tetragonal Fe$_{2}$Co(103) surface [I4/mmm, #139] was studied in r2SCAN, where its E$_{surf}$ equals 2.68 J/m^2.

triclinic Ga$_{3}$OCl$_{5}$(21$\bar{1}$) surface [P$\bar{1}$, #2] was studied in r2SCAN+rVV10 (remark: perhaps lowered by a distortion), where its E$_{surf}$ equals 0.15 J/m^2.

Within r2SCAN+rVV10, cubic CO$_{2}$(110) surface [Pa$\bar{3}$, #205] is found to have an E$_{surf}$ of 0.15 J/m^2.

Within r2SCAN+rVV10, orthorhombic Ga$_{3}$GeSbAs$_{2}$(172) surface [Imm2, #44] is found to have an E$_{surf}$ of 0.83 J/m^2.

Within r2SCAN+rVV10, trigonal Mg$_{2}$P$_{2}$Se$_{6}$(0001) surface [P$\bar{3}$1c, #163] is found to have an E$_{surf}$ of 0.13 J/m^2.

Within r2SCAN, orthorhombic Li$_{4}$Ag$_{3}$Se(010) surface [Cmcm, #63] is found to have an E$_{surf}$ of 0.60 J/m^2.

Cu3Au-type ZrIr$_{3}$(110) surface was studied in r2SCAN+rVV10, where its E$_{surf}$ equals 3.30 J/m^2.

monoclinic Ta$_{3}$Nb$_{3}$V$_{2}$Ir$_{8}$Ge$_{8}$(100) surface [Pm, #6] was studied in r2SCAN, where its E$_{surf}$ equals 2.05 J/m^2.

Within r2SCAN+rVV10, monoclinic SbAsSe$_{3}$(100) surface [C2, #5] is found to have an E$_{surf}$ of 0.17 J/m^2.

Within r2SCAN, tetragonal Fe$_{4}$Pd$_{3}$Au(101) surface [I4/mmm, #139] is found to have an E$_{surf}$ of 1.68 J/m^2.

Within PBEsol, trigonal Ti$_{4}$In$_{2}$CN(01$\bar{1}$1) surface [P$\bar{3}$m1, #164] is found to have an E$_{surf}$ of 2.03 J/m^2.

CuAu-ordered CuAlSe$_{2}$(112) surface was studied in r2SCAN, where its E$_{surf}$ equals 0.46 J/m^2.

Within r2SCAN, orthorhombic LaBiO$_{2}$Se(131) surface [Cmcm, #63] is found to have an E$_{surf}$ of 0.68 J/m^2.

Within r2SCAN+rVV10, monoclinic ScSb$_{3}$Te$_{6}$(001) surface [C2/m, #12] is found to have an E$_{surf}$ of 0.15 J/m^2.

The (01-12) surface of Be3AlTi4N7 [P3m1] was studied in PBEsol, where its E$_{surf}$ equals 2.05 J/m^2.

Within r2SCAN, hexagonal Ba$_{3}$Ir$_{2}$O$_{9}$(21$\bar{3}$0) surface [P6$_{3}$/mmc, #194] is found to have an E$_{surf}$ of 0.52 J/m^2.